Calculated properties

* tetragonal intermetallic Ag6Cu in I4/mmm, neutral V_Ag (site 2 of 3), 35-atom cell, Cu-rich growth conditions: PET-MAD-S 1.6 (machine-learned potential) formation energy 0.9 eV
* SnPtSe4 in P-3m1, neutral Sn vacancy, 24-atom cell, from the pure elements: rev-vdW-DF2 formation energy 2.9 eV